{"formula": "tetragonal Hf5Rh4Pd", "sg": "P4/mmm", "xc": "r2SCAN meta-GGA", "atomic volume [Å^3/atom]": 17.4}
{"formula": "monoclinic Ag6Au3In2", "sg": "C2/m", "xc": "r2SCAN meta-GGA", "atomic volume [Å^3/atom]": 18.1}
{"formula": "hexagonal La3Ir2PtZn3", "sg": "P-62m", "xc": "r2SCAN meta-GGA", "atomic volume [Å^3/atom]": 21.1}
{"formula": "tetragonal ScGa5Al", "sg": "P4/mmm", "xc": "r2SCAN meta-GGA", "atomic volume [Å^3/atom]": 18.2}